ordered Hf₀.₅Zr₀.₅O₂ (space group Pc, no. 7), complex formed by a tungsten atom occupying a hafnium lattice site and the oxygen self-interstitial (W_Hf–Oᵢ), C1-symmetry defect of charge 0 at a 3-fold coordinated oxygen site, polar orthorhombic structure with alternating (001) layers of hafnium and zirconium
functional: PBEsol at r2SCAN's lattice
bond length O-W (at the defect): 1.829 Å